AlGaSrSe₄ in P4/nbm was studied in r2SCAN meta-GGA, where its formation energy equals -1.4 eV per atom. Within PET-MAD-S 1.6 (machine-learned potential), RbCs₂SbF₆ in R3 is found to have a formation energy of -2.8 eV per atom.